Within r2SCAN+rVV10, a surface Si atom (bonded to 3 Si, and to Si of the adsorbate; 0.3 Å below the adsorbate-free surface's top heavy atom) beside reacted SiH(NMe2)3 (split into C4H13N2Si (on Si) and C2H6N (on Si)) on bare Si(100) in the p(2×2) buckled-dimer reconstruction (surface coverage 0.85 nm⁻²) (remark: other products may be lower) is found to have a d_min(Si–Si) of 2.34 Å, a length of the longest silicon–silicon bond of 2.41 Å and a distance from Si to the bonded Si atom of the adsorbate of 2.36 Å.